Simulation summary

r2SCAN with HSE06 band edges run on MgZn7Se8 (space group F-43m), interstitial Al, an ordered alloy (remark: a lower state may be missing; the guest may have taken a host atom's site; such peaks were too low in GaN) finished: luminescence peak if a centre of charge +1 captures a hole radiatively = 0.66 eV
rev-vdW-DF2 run on subsurface O (interstitial) at stepped Rh(211), 1.4 oxygen atoms per nm², in the most stable of the sites lying 2.15 to 4.3 Å under the surface (remark: this method missed its lab check on pure metals) finished: absorption energy (O referenced to gas-phase H2O − H2, negative = exothermic) = 3.30 eV, energy relative to the O adatom = 3.35 eV
transition-state theory on HSE06-D3(BJ)//r2SCAN+rVV10 run on OH-covered a-InGaZnO4 with 6.9 OH sites per nm², reaction O-H* + SiCl4 → O-SiCl3* + HCl (first ligand exchange), 1.16 nm² supercell (remark: r2SCAN+rVV10 missed its lab check on barriers; a higher saddle may lie on the way; one patch of a glass that a learned potential made) finished: log10(r/s⁻¹) per free site from the gas at 1 Torr and 300 °C = 4.1, log10(r/s⁻¹) per free site from the gas at 1 Torr and 400 °C = 3.6, base-10 logarithm of the forward reaction rate constant (s⁻¹) from the adsorbed complex at 100 °C = 3.4, base-10 logarithm of the forward reaction rate constant (s⁻¹) from the adsorbed complex at 200 °C = 5.7, base-10 logarithm of the forward reaction rate constant (s⁻¹) from the adsorbed complex at 300 °C = 7.2, base-10 logarithm of the forward reaction rate constant (s⁻¹) from the adsorbed complex at 400 °C = 8.2
r2SCAN meta-GGA run on non-crystalline Ga-Zn oxide of metal composition Ga:Zn = 5:1, Ga atom (with a share of the trapped electrons; neighbours O at 1.85, 1.89 and 1.94 Å; nearest metal Ga at 2.42 Å; 1.59 Å from the defect) at an O vacancy holding one H (charge -1; as H on metal; the missing O was bonded to 2 Ga and 1 Zn; nearest metals Ga at 1.6 Å, Ga at 1.6 Å, Zn at 2.3 Å, Ga at 2.9 Å and Ga at 3.1 Å) (remark: such values missed their lab check; a learned potential made the glass; metals trap two of the electrons) finished: ⁷¹Ga NMR quadrupolar coupling parameter C_Q = 21.0 MHz, asymmetry ηQ of the quadrupole coupling tensor = 0.76
ωB97M-V//ωB97X-D3(BJ) run on reactant complex of the gas-phase abstraction Ru(C6H6)(chd) + Br → Ru(cyclo[CH2CHCHCHCHCH])(C6H6) + HBr, doublet; chd: 1,3-cyclohexadiene (remark: not checked against measurements) finished: enthalpy relative to the separated reactants at 298 K = -117.2 kJ mol⁻¹
r2SCAN on r2SCAN+rVV10 geometries run on bare α-Al2O3(0001), surface Al atom (bonded to 3 O, and to F of the adsorbate; 0.3 Å above the adsorbate-free surface's top heavy atom; one of 3 alike) beside intact adsorbed TaF5, coverage 0.73 per nm² finished: ground-state Bader charge of Al = 2.49 e, Bader charge of Al with the core hole (hole charge included) = 2.98 e, difference between the highest and lowest initial-state Al 2p3/2 shifts of like atoms = 0.15 eV
rev-vdW-DF2 with HSE06 band edges run on zinc-blende cadmium telluride, Ga replacing Cd, μi = μi(pure element) for every species (remark: not checked against measurements) finished: formation energy with the Fermi level at midgap = 0.22 eV, equilibrium charge state for a mid-gap Fermi level = 1 e
r2SCAN meta-GGA run on amorphous In-Ga-Zn-O (In:Ga:Zn = 1:4:1), Zn atom (bonded to 4 O; 3.58 Å from the defect) at interstitial H (charge -1; as H on metal; nearest metals Ga at 1.6 Å, Zn at 1.8 Å, Ga at 2.8 Å, Ga at 2.9 Å and In at 3.1 Å) (remark: such values missed their lab check; a learned potential made the glass; usually not the lowest form at this charge; includes a lasting rearrangement of the glass) finished: zinc-67 quadrupolar coupling C_Q = -22.7 MHz, asymmetry ηQ of the quadrupole coupling tensor = 0.43
HISS run on V_O near the interfaces of a Hf0.5Zr0.5O2/SiO2 bilayer on Si(001), 0.6 Å into the amorphous SiO2 from interface 2, the first interface of SiO2 with Hf0.5Zr0.5O2, at a site bonded to 2 Si (remark: one site in one model; the carrier is trapped on other atoms nearby; not converged with the cell's size; the same calculation in HSE06 missed its lab check) finished: effective Hubbard correlation energy U of the defect at charge +1 = -2.96 eV
LAK on r2SCAN geometries run on non-crystalline In-Ga oxide of metal composition In:Ga = 1:2, Ga atom (bonded to 5 O; 2.56 Å from the defect) at an O vacancy holding one H (charge -1; as H on metal; the missing O was bonded to 1 In and 2 Ga; nearest metals Ga at 1.5 Å, In at 1.6 Å, Ga at 2.3 Å, Ga at 3.3 Å and In at 3.4 Å) (remark: such values missed their lab check; a learned potential made the glass; metals trap two of the electrons, and in HSE06 such forms are almost never as stable as charge +1) finished: ⁷¹Ga NMR quadrupolar coupling parameter C_Q = -13.3 MHz
LAK on r2SCAN geometries run on amorphous In-Ga-Zn-O (In:Ga:Zn = 3:2:1), Ga atom (bonded to 4 O; 3.81 Å from the defect) at an O vacancy with one H 2.9 Å away (charge -1; as H on metal; the missing O was bonded to 1 In, 1 Ga and 2 Zn; the metals nearest to the vacant site are Ga at 1.7 Å, In at 1.9 Å, Zn at 2.2 Å, Zn at 2.3 Å and In at 3.6 Å) (remark: such values missed their lab check; a learned potential made the glass; it may ionize in a larger cell; metals trap two of the electrons, and in HSE06 such forms are almost never as stable as charge +1; the sign means little, as η is near 1) finished: ⁷¹Ga NMR quadrupolar coupling parameter C_Q = -11.5 MHz
transition-state theory with Eckart tunneling on r2SCAN-D4//ωB97X-D3(BJ) run on Si(CH3)(OCH3)3 + Al(CH3)3 → Si(CH3)2(OCH3)2 + Al(CH3O)(CH3)2 (gas-phase ligand exchange) (remark: not checked against measurements) finished: log₁₀ of the rate coefficient in cm³ molecule⁻¹ s⁻¹ at 100 °C in the high-pressure limit = -21.1, log₁₀ of the rate coefficient in cm³ molecule⁻¹ s⁻¹ at 200 °C in the high-pressure limit = -20.1, log₁₀ of the rate coefficient in cm³ molecule⁻¹ s⁻¹ at 300 °C in the high-pressure limit = -19.5, log₁₀ of the rate coefficient in cm³ molecule⁻¹ s⁻¹ at 400 °C in the high-pressure limit = -19.0